V2TiReS8 (vanadium titanium rhenium sulfide) (space group Pmm2), Pmm2 ordered phase, 57% dissimilar pairs
functional: rVV10
net magnetic moment μ: 0.10 μB per atom

Mn-Pt-Ni compound Mn2PtNi6 (space group C2/m)
functional: GGA-PBEsol
net magnetic moment μ: 1.04 μB per atom

hexagonal gadolinium oxide (space group P-3m1), +3.6% [11-20]/[1-100] shear strain
functional: PBEsol+SOC
net magnetic moment μ: 2.78 μB per atom

Mn-Fe-Pt-Ni compound MnFe4Pt3Ni4 (space group Pmmm)
functional: GGA-PBEsol
net magnetic moment μ: 1.50 μB per atom